First-principles data

1. thermal ALD of Ru on Ru(0001) from Ru(cod)(CO)3, then chd, doses: 10 Pa for 2 s then 100 Pa for 10 s, with 5 s purges, chd: 1,3-cyclohexadiene, cod: 1,5-cyclooctadiene: a mean-field microkinetic model on rev-vdW-DF2 (worse than guessing on published processes) (remark: this model missed its lab check; the model has no sink for the precursor's carbon, so any that stays limits growth; no growth of Ru, with solid C favoured; that may be false, as this functional puts deposition too far uphill) net Ru growth per cycle (100 °C) 0.00 atoms/nm², net Ru growth per cycle (200 °C) 0.00 atoms/nm², net Ru growth per cycle (300 °C) 0.00 atoms/nm², net Ru growth per cycle (400 °C) 0.00 atoms/nm²